{"formula": "undercoordinated As atom with a dangling bond and back bonds to two Ga and one In near the interface between Al2O3 and (110) In0.5Ga0.5As", "case": "1.1 Å into the In0.5Ga0.5As from interface 2, the lower (110) face of In0.5Ga0.5As against Al2O3, total charge -1, reaction: As-H + H in a bond of the channel → bare As + H2", "xc": "HISS", "remark": "one path at one site in one model; the bonds that change differ from those named; the reactants have a lower arrangement; not checked against measurements", "energy of the initial state relative to the neutral dangling bond alone, H2 in the gas and an electron at the conduction edge of In0.5Ga0.5As [eV]": 1.34}